- Au₂Ag₂La [No. 12]: DFT (r2SCAN) bulk modulus K 83 GPa
- GaHfIr₂ [No. 139]: DFT (r2SCAN) unscreened Drude plasma energy 5.61 eV, smallest principal Drude plasma energy ħω_p 2.39 eV, energy of the lowest plasmon mode 15.61 eV, αs (opaque sample) 44 %, daylight transmission at 10 nm thickness 26 %, hyperbolic window width 1.45 eV